First-principles data

We ran r2SCAN meta-GGA on Cs6RbKAu4P4 [Cm] (remark: doubtful: it includes the strain energy of another functional's geometry) and found that its E_f is -0.6 eV atom⁻¹. When GeSiO4 [#109] (+1.5% biaxial strain in the (001) plane) is calculated with r2SCAN meta-GGA, the relative change in the (001) interplanar spacing is -0.786 %. We ran r2SCAN meta-GGA on PNi2GaO6 [#146] and found that its net spin moment is 0.0 μB per atom. We ran MACE-MPA-0 (machine-learned potential) on KNp2Te6 [#71] (+3% biaxial strain in the (001) plane, other dimensions held) and found that its strain energy is 13.29 meV/atom and its mean in-plane stress (negative in compression) is 1.838 GPa. We ran r²SCAN-L on Rh5Au [#123] and found that its D(E) averaged from about 0.2 eV below to about 0.2 eV above E_F is 1.374 states/eV per atom. We ran r2SCAN meta-GGA on RbKHgSb [#186] and found that its D(E) averaged from about 0.2 eV below to about 0.2 eV above E_F is 0.592 states/eV per atom and its ΔE (vs. P-6m2 phase) is -1.28 meV/atom. We ran r2SCAN meta-GGA on Sc3RhCo2 [I4/mmm] (at 3 GPa) and found that its ΔV/V_0 is -2.495 %. We ran v2-sregTM on MnIrPt6 [#139] and found that its D(E) averaged from about 0.4 eV below to about 0.4 eV above E_F is 1.020 states/eV per atom and its largest local spin magnetic moment μ_spin is 3.945 Bohr magnetons.